{"formula": "Cs3NbO4", "sg": "Imm2", "case": "+0.75% (001) biaxial strain", "xc": "PET-OMAD-S (machine-learned potential)", "strain energy [meV atom⁻¹]": 0.382, "average in-plane normal stress (+ tensile, − compressive) [GPa]": 0.314}
{"formula": "CaCuBi", "sg": "P4/nmm", "xc": "PBEsol", "elastic constant C33 [GPa]": 81.75, "elastic constant C44 [GPa]": 19.64, "Poisson's ratio from the Hill-averaged bulk and shear moduli": 0.293, "longitudinal acoustic velocity (polycrystalline average) [km/s]": 3.345, "transverse wave speed c_T in a polycrystalline solid [km/s]": 1.809, "elastic Debye temperature θ_D [K]": 209.5}
{"formula": "FeGeAl", "sg": "I4mm", "xc": "HSE06", "density of electronic states g(E) within roughly 0.2 eV on either side of the Fermi level [states/eV per atom]": 0.131, "spin polarisation of the electronic states near the Fermi level [%]": 98.79, "largest on-site spin moment [μB]": 1.529}
{"formula": "MgY2SiO6", "sg": "R-3", "xc": "PBEsol", "K_0 [GPa]": 174}